rev-vdW-DF2//PBE0-D3(BJ) gives the gas-phase reaction cyclo[C(CH2CH3)(SiI3)CHCHCHCH] → cyclo[C(CH2CH3)(SiI2)CHCHCHCH] + I (remark: not checked against measurements) an enthalpy of reaction at 298 K of 268.3 kJ mol⁻¹.
ωB97M-V//PBE0-D3(BJ) predicts that the gas-phase reaction Al(CH3CH(CH2)CH3)2(hfac) → Al(CF2C(O)CHC(CF3)O)(CH3CH(CH2)CH3) + CH3CH(CH2F)CH3 (hfac: hexafluoroacetylacetonate) (remark: not checked against measurements) has an enthalpy of reaction at 298 K of 112.1 kJ mol⁻¹.
CCSD(T)//ωB97X-D3(BJ) gives the gas-phase oxidative-addition pathway from RhCl3 + NH3 to RhH(NH2)Cl3 (remark: the same calculation in ωB97M-V missed its lab check on transition metals' reaction enthalpies; a ground state's spin is unsure; a large T1 diagnostic; a species has a lower, rearranged form) a ΔH_rxn at 298 K of 36.2 kJ mol⁻¹.
CCSD(T)//PBE0-D3(BJ) gives the gas-phase reaction SbH2Me → SbH + CH4 (remark: not checked against measurements) an enthalpy of reaction at 298 K of 57.5 kJ mol⁻¹.
rev-vdW-DF2//PBE0-D3(BJ) gives the gas-phase reaction vtms → CH3CHCH2 + Si(CH3)2 (vtms: vinyltrimethylsilane, SiC5H12) (remark: not checked against measurements) an enthalpy of reaction at 298 K of 243.6 kJ mol⁻¹.
PW6B95-D3(BJ)//ωB97X-D3(BJ) predicts that the gas-phase reaction HfCp2Cl2 + cyclo[OSiH2OSiH2] → Hf(OSiH2OSiH2Cl)Cp2Cl (second reactant: a molecular model of a siloxane ring of two Si; surface modeled: silica) (remark: not checked against measurements) has a ΔH_rxn at 298 K of -116.3 kJ mol⁻¹.
PBE0-D3(BJ)//ωB97X-D3(BJ) predicts that the gas-phase formation of BH(CH3)2 and CH3SiH2SiH3 from B(CH3)3 and Si2H6 via ligand exchange (remark: not checked against measurements) has a ΔH_rxn at 298 K of 13.3 kJ mol⁻¹.
PBE0-D3(BJ) predicts that the gas-phase reaction SiH3(CH2tBu) → SiH2 + neopentane has an enthalpy of reaction at 298 K of 229.0 kJ mol⁻¹ and a reaction entropy ΔSr (298 K, 1 bar) of 137 J/(mol K).
ωB97M(2)//PBE0-D3(BJ) predicts that the gas-phase reaction Si(OEt)4 + HF → SiF(OEt)3 + EtOH (remark: not checked against measurements) has an enthalpy of reaction at 298 K of -33.5 kJ mol⁻¹.
PW6B95-D3(BJ)//ωB97X-D3(BJ) gives the gas-phase formation of GaF2I and AlFI2 from GaF3 and AlI3 via ligand exchange (remark: not checked against measurements) a ΔH_rxn at 298 K of -82.6 kJ mol⁻¹.
ωB97M-V//PBE0-D3(BJ) predicts that the gas-phase reaction SiMe3(NC4H8) + HF → SiMe3F + pyrrolidine (NC4H8: pyrrolidino) (remark: not checked against measurements) has an enthalpy of reaction at 298 K of -88.4 kJ mol⁻¹, a reaction Gibbs energy, ΔrG, at T = 298 K and p = 1 bar of -95 kJ mol⁻¹, a reaction Gibbs energy, ΔrG, at T = 500 K and p = 1 bar of -101 kJ mol⁻¹ and a reaction Gibbs energy, ΔrG, at T = 700 K and p = 1 bar of -107 kJ mol⁻¹.
PBE0-D3(BJ)//ωB97X-D3(BJ) gives the protonolysis reaction Al(C2H5)3(g) + N2H4(g) → Al(NH2NH)(C2H5)2(g) + C2H6(g) a ΔH_rxn at 298 K of -108.8 kJ mol⁻¹.
ωB97M-V//PBE0-D3(BJ) gives the gas-phase reaction Al(C2H5)2(MeCp) → Al(C2H5)(MeCp) + C2H5 (remark: not checked against measurements) an enthalpy of reaction at 298 K of 308.1 kJ mol⁻¹.
ωB97M(2)//PBE0-D3(BJ) predicts that the gas-phase reaction Ru(MeCp)2 → Ru(cyclo[C(CH2)CHCHCHCH])(MeCp) + H (remark: not checked against measurements) has an enthalpy of reaction at 298 K of 386.9 kJ mol⁻¹.
ωB97M-V//ωB97X-D3(BJ) gives the gas-phase abstraction WH2Cp2 + OH → WHCp2 + H2O (remark: this method missed its lab check on transition metals' reaction enthalpies; strong spin-orbit coupling is left out) a ΔH_rxn at 298 K of -186.9 kJ mol⁻¹, a reaction Gibbs energy ΔrG at 100 °C and 1 bar of -192.4 kJ mol⁻¹, a reaction Gibbs energy ΔrG at 200 °C and 1 bar of -193.6 kJ mol⁻¹, a reaction Gibbs energy ΔrG at 300 °C and 1 bar of -194.7 kJ mol⁻¹ and a reaction Gibbs energy ΔrG at 400 °C and 1 bar of -195.6 kJ mol⁻¹.
PBE0-D3(BJ)//ωB97X-D3(BJ) gives the protonolysis reaction Ga(C2H5)3(g) + HCl(g) → Ga(C2H5)2Cl(g) + C2H6(g) a ΔH_rxn at 298 K of -160.9 kJ mol⁻¹.
r2SCAN-D4//PBE0-D3(BJ) predicts that the gas-phase reaction SiMe3(OMe) + H2O → SiMe3(OH) + MeOH (remark: not checked against measurements) has an enthalpy of reaction at 298 K of 3.5 kJ mol⁻¹.
rev-vdW-DF2//PBE0-D3(BJ) predicts that the gas-phase reaction HfCpCl3 → HfCl3 + Cp (remark: not checked against measurements) has an enthalpy of reaction at 298 K of 412.6 kJ mol⁻¹.
PBE0-D3(BJ) gives the gas-phase reaction CH3CH(CH3)NCHCH3 → CH3CHCH3 + CH3CHN (remark: not checked against measurements) an enthalpy of reaction at 298 K of 299.4 kJ mol⁻¹ and a reaction entropy ΔS at T = 298 K and p = 1 bar of 201 J/(mol K).
r2SCAN-D4//ωB97X-D3(BJ) gives the gas-phase formation of NbHF4 and BH2F from NbF5 and BH3 via ligand exchange (remark: not checked against measurements) a ΔH_rxn at 298 K of 21.8 kJ mol⁻¹.
ωB97M-V//PBE0-D3(BJ) gives the gas-phase reaction Ti(MeCp)(OiPr)3 → Ti(MeCp)(OH)(OiPr)2 + propene (remark: not checked against measurements) an enthalpy of reaction at 298 K of 73.6 kJ mol⁻¹, a reaction Gibbs energy, ΔrG, at T = 298 K and p = 1 bar of 20 kJ mol⁻¹, a reaction Gibbs energy, ΔrG, at T = 500 K and p = 1 bar of -20 kJ mol⁻¹ and a reaction Gibbs energy, ΔrG, at T = 700 K and p = 1 bar of -60 kJ mol⁻¹.
PBE0-D3(BJ)//ωB97X-D3(BJ) predicts that the gas-phase formation of Ir(C2H5)F5 and Al(C2H5)2F from IrF6 and Al(C2H5)3 via ligand exchange (remark: not checked against measurements; strong spin-orbit coupling is left out) has a ΔH_rxn at 298 K of -222.0 kJ mol⁻¹.
r2SCAN-D4//ωB97X-D3(BJ) gives the gas-phase insertion WH2Cp2 + SiH2 → WH(SiH3)Cp2 (remark: the same calculation in ωB97M-V missed its lab check on transition metals' reaction enthalpies) a ΔH_rxn at 298 K of -275.7 kJ mol⁻¹.
optB88-vdW//PBE0-D3(BJ) gives the gas-phase reaction Al(acac)Cl2 → Al(CH3)Cl2 + CH3C(O)CHCO (acac: acetylacetonate) (remark: not checked against measurements) an enthalpy of reaction at 298 K of 342.8 kJ mol⁻¹.